DFT results

When Ge₄SnSiN₈ (space group No. 160) (-0.5% biaxial strain parallel to (0001)) is calculated with GGA-PBEsol, the perpendicular strain ε_⊥ along the (0001) normal is 0.190 %. We ran GGA-PBEsol on InGa₄AsSb₄ (space group No. 160) (+2% biaxial strain parallel to (0001)) and found that its perpendicular strain ε_⊥ along the (0001) normal is -1.074 %. When GaAl₆N₇ (space group No. 160) (-1% biaxial strain parallel to (0001)) is calculated with GGA-PBEsol, the perpendicular strain ε_⊥ along the (0001) normal is 0.386 %. We ran rev-vdW-DF2 on Ge₂VSbTe₅ (space group No. 156) (-2.25% biaxial strain parallel to (0001)) and found that its perpendicular strain ε_⊥ along the (0001) normal is 2.098 %. We ran GGA-PBEsol on Ga7AlP2As6 (space group R3) (+1.2% biaxial strain in the (0001) plane) and found that its perpendicular strain ε_⊥ along the (0001) normal is -0.686 %. We ran GGA-PBE on α-manganese(II) telluride (space group No. 194) (-3% biaxial strain parallel to (0001)) and found that its perpendicular strain ε_⊥ along the (0001) normal is 2.585 %. When SnZrO₃ (space group No. 160) (-1% biaxial strain parallel to (0001)) is calculated with GGA-PBEsol, the perpendicular strain ε_⊥ along the (0001) normal is 1.135 %. When HfAsI (space group No. 156) (+1% biaxial strain parallel to (0001)) is calculated with PBE+D3(BJ), the perpendicular strain ε_⊥ along the (0001) normal is -0.376 %. We ran GGA-PBEsol on 27R-SiC (space group R3m) (+2.4% biaxial strain in the (0001) plane) and found that its perpendicular strain ε_⊥ along the (0001) normal is -0.476 %. We ran PBE+D3(BJ) on BiSbSeTe₂ (space group No. 160) (+0.75% biaxial strain parallel to (0001)) and found that its perpendicular strain ε_⊥ along the (0001) normal is -0.805 %. When Sn₃Se₄Te₂ (space group No. 164) (+2% biaxial strain parallel to (0001)) is calculated with PBE+D3(BJ), the perpendicular strain ε_⊥ along the (0001) normal is -3.557 %. We ran GGA-PBE on In₂GaAlO₆ (space group No. 146) (-0.8% biaxial strain parallel to (0001)) and found that its perpendicular strain ε_⊥ along the (0001) normal is 0.668 %. We ran GGA-PBEsol on layered lithium niobite (+3% biaxial strain parallel to (0001)) and found that its perpendicular strain ε_⊥ along the (0001) normal is -0.973 %. We ran r²SCAN on Sc₂GaN₃ (space group No. 164) (+2.4% biaxial strain parallel to (0001)) and found that its perpendicular strain ε_⊥ along the (0001) normal is -1.033 %. We ran GGA-PBEsol on hexagonal NiSe (space group P63/mmc) (-2% biaxial strain in the (0001) plane) and found that its perpendicular strain ε_⊥ along the (0001) normal is 2.176 %. When GeScSbTe₄ (space group No. 160) (+0.8% biaxial strain parallel to (0001)) is calculated with rev-vdW-DF2, the perpendicular strain ε_⊥ along the (0001) normal is -0.772 %. When AlB₃N₂P₂ (space group No. 156) (+2.4% biaxial strain parallel to (0001)) is calculated with r2SCAN+D3(BJ), the perpendicular strain ε_⊥ along the (0001) normal is -0.079 %. When InVTe₃ (space group No. 156) (+1% biaxial strain parallel to (0001)) is calculated with PBE+D3(BJ), the perpendicular strain ε_⊥ along the (0001) normal is -0.665 %. We ran GGA-PBEsol on Ga₂AlAsSb₂ (space group No. 156) (+1.5% biaxial strain parallel to (0001)) and found that its perpendicular strain ε_⊥ along the (0001) normal is -0.766 %. When MgCo6Ge3Si3 (space group P-6m2) (-2.4% biaxial strain in the (0001) plane) is calculated with GGA-PBE, the perpendicular strain ε_⊥ along the (0001) normal is 1.101 %. We ran GGA-PBE on EuMnO₂ (space group No. 166) (+1% biaxial strain parallel to (0001)) (remark: not the ground state) and found that its perpendicular strain ε_⊥ along the (0001) normal is -0.859 %. When PtCu4 (space group R-3m) (+1% biaxial strain in the (0001) plane) is calculated with r²SCAN, the perpendicular strain ε_⊥ along the (0001) normal is -0.816 %. We ran GGA-PBE on NbTa₂O₆ (space group No. 164) (-1.2% biaxial strain parallel to (0001)) and found that its perpendicular strain ε_⊥ along the (0001) normal is 1.858 %. When graphite (carbon) (space group No. 194) (-0.5% biaxial strain parallel to (0001)) is calculated with rev-vdW-DF2, the perpendicular strain ε_⊥ along the (0001) normal is -0.103 %.